First-principles data

## amorphous Al2O3 with 7.2 OH per nm², reaction [C4H7O2]* + MoO2Cl2 → Cl* + [C4H7O2]MoO2Cl* at a full inhibitor layer of butanoic acid (bound by nPrCOOH + OH* → C4H7O2* + H2O; 4.5 per nm²), 1.11 nm² cell
optB88-vdW//r2SCAN+rVV10 results
remark: not checked against measurements; an unconfirmed saddle; one patch of a glass that a learned potential made; the slab has a lower form
ΔE$_{TS}$ (vs. separated reactants): 0.71 eV
barrier height measured from the adsorbed state: 1.31 eV

## bare Ru(0001), reaction CoCp(CO)2 → C7H4CoO2* + H* (by C-H scission; CoCp(CO)2 = dicarbonyl(cyclopentadienyl)cobalt) at a full inhibitor layer of bis(dimethylamino)dimethylsilane (bound by SiMe2(NMe2)2 → SiC6H17N2* + ½ H2; 1.9 per nm²), 1.57 nm² cell
optB88-vdW//r2SCAN+rVV10 results
remark: not checked against measurements; an unconfirmed saddle; the inhibitors move aside, over an unknown barrier
ΔE$_{TS}$ (vs. separated reactants): 0.81 eV
barrier height measured from the adsorbed state: 1.47 eV
transition-state destabilization by the inhibitor (positive if raised), inhibited minus uninhibited surface at their respective best sites: 3.23 eV

## amorphous Si$_3$N$_4$ with surface densities of 4.3 NH$_2$ and 4.3 NH per nm², reaction N-H* + Ru(EtCp)(dmpd) → N-Ru(EtCp)* + Hdmpd (Ru(EtCp)(dmpd) = (2,4-dimethylpentadienyl)(ethylcyclopentadienyl)ruthenium) at a full inhibitor layer of butanal (bound by butanal → C4H8O*; 0.9 per nm²), lateral cell area: 1.16 nm²
HSE06-D3(BJ)//r2SCAN+rVV10 results
remark: not checked against measurements; from a constrained structure, not a true saddle; its edge-sharing tetrahedra may be unusually reactive; one patch of a glass that a learned potential made; the slab has a lower form
ΔE$_{TS}$ (vs. separated reactants): 0.59 eV
transition-state destabilization by the inhibitor (positive if raised), inhibited minus uninhibited surface at their respective best sites: 0.35 eV

## a-SiO$_2$ slab with 4.1 surface OH per nm², reaction O-H* + Ru(EtCp)2 → O-Ru(EtCp)* + EtCpH (Ru(EtCp)2 = bis(ethylcyclopentadienyl)ruthenium) at a full inhibitor layer of butyltrihydroxysilane (bound by Si(nBu)(OH)3 + H* → SiC4H11O2* + H2O; 2.8 per nm²), lateral cell area: 1.45 nm²
rev-vdW-DF2//r2SCAN+rVV10 results
remark: not checked against measurements; from a constrained structure, not a true saddle; one patch of a glass that a learned potential made; the slab has a lower form
ΔE$_{TS}$ (vs. separated reactants): 2.32 eV
barrier height measured from the adsorbed state: 3.09 eV

## bare tungsten(110), reaction MoCl5 → MoCl4* + Cl* at a full inhibitor layer of acetic acid (bound by AcOH → C2H3O2* + ½ H2; 7.4 per nm²), lateral cell area: 1.48 nm²
optB88-vdW//r2SCAN+rVV10 results
remark: not checked against measurements; from a constrained structure, not a true saddle; the inhibitors move aside, over an unknown barrier
ΔE$_{TS}$ (vs. separated reactants): 2.60 eV
transition-state destabilization by the inhibitor (positive if raised), inhibited minus uninhibited surface at their respective best sites: 8.60 eV

## amorphous HfO2 with 6.7 OH per nm², reaction O-[C6H11]* + Hf(NMe2)4 → O-Hf(NMe2)3* + [C6H11]NMe2 (Hf(NMe2)4 = tetrakis(dimethylamido)hafnium) at a full inhibitor layer of 3-hexyne (bound by hexyne + H* → C6H11*; 2.5 per nm²), 1.19 nm² cell
ωB97M-V//r2SCAN+rVV10 results
remark: not checked against measurements; an unconfirmed saddle; one patch of a glass that a learned potential made
ΔE$_{TS}$ (vs. separated reactants): 0.41 eV
barrier height measured from the adsorbed state: 1.27 eV